Computed values

[transition-state theory on r2SCAN+rVV10] β-Si₃N₄(0001) with surface group densities of 6.0 nm⁻² for NH₂ and 6.0 nm⁻² for NH, etch step (*N)2(*NH)SiH + HF(g) + H2O(g) → (*N)2(*NH)SiF + H2(g) + H2O(g) (HF replacing H, with H2O as the proton's relay), 1.50 nm² cell (remark: this method missed its lab check on barriers; a higher saddle may lie on the way): log10 of the rate constant of crossing the barrier in s⁻¹ (from the adsorbed state, 25 °C) = -18.5, log10 of the rate constant of crossing the barrier in s⁻¹ (from the adsorbed state, 250 °C) = -5.2, log10 of the rate constant of crossing the barrier in s⁻¹ (from the adsorbed state, 600 °C) = 1.9
[DD-r2SCAN] m-HfO₂, fluorine-on-oxygen substitution neighboring interstitial hydrogen, on the O site with 3 Hf neighbours at a mean 2.08 Å, net spin 1 μB at charge -1 and 0 μB at charge -2, in a metastable form at charge -2 (remark: one charge is never the lowest (negative U)): transition level above valence band (-1/-2) = 6.29 eV, transition level below conduction band (-1/-2) = 0.29 eV
[RPBE + a Boltzmann size-effect model] Al3Ni [Pnma], averaged over orientations, single crystal with fully diffuse surfaces (remark: not checked against measurements; its bulk resistivity comes from a calculation that missed its lab check): square-wire resistivity at 295 K (5 nm wide) = 46.0 μΩ cm, square-wire resistivity at 295 K (10 nm wide) = 29.9 μΩ cm, square-wire resistivity at 295 K (20 nm wide) = 21.7 μΩ cm, square-wire resistivity at 295 K (50 nm wide) = 16.9 μΩ cm
[HSE06] ZrO₂ [Pca2₁, #29], nickel-on-zirconium substitution, with the pure elements as reservoirs (remark: a hybrid suits this metal reservoir poorly; not checked against measurements): formation energy with Fermi level at valence band top (charge -4) = 23.55 eV